{"formula": "Se₂S", "sg": "#5", "xc": "DFT-LDA", "remark": "doubtful: it includes the strain energy of another functional's geometry", "ΔH_mix from the P3221 end members Se and S [meV per atom]": 20.54}
{"formula": "SeS₂", "sg": "#5", "xc": "PBE+D3(BJ)", "remark": "doubtful: the cell and its end members may not have kept one structure", "ΔH_mix from the P3221 end members Se and S [meV per atom]": 27.39}
{"formula": "Se₂S₇", "sg": "#1", "xc": "r²SCAN+rVV10", "remark": "doubtful: it includes the strain energy of another functional's geometry", "ΔH_mix from the P3221 end members Se and S [meV per atom]": 17.78}